formula, symmetry, case, observed, functional, result
half-Heusler PtHfGe, -, -, -, GGA-PBEsol, mean electron effective mass 1.01 electron masses
CuAl, "P4/nmm, no. 129", -, -, GGA-PBEsol, density of states within about 0.2 eV of the Fermi level 0.234 states/eV per atom; mean Fermi velocity 9.565 10⁵ m/s; elastic constant C11 115.5 GPa; elastic constant C12 125.6 GPa; elastic constant C13 91.73 GPa; elastic constant C33 236.5 GPa
γ-CuI, F-43m, -, band gap = 3.1 eV (zincblende), HSE, calculated band gap 2.7 eV
ZnAl2O4 spinel, Fd-3m, +2.4% uniaxial strain along [001], -, LDA, "energy relative to the unstrained cell 3.170 meV/atom; uniaxial stress, positive in tension 4.636 GPa"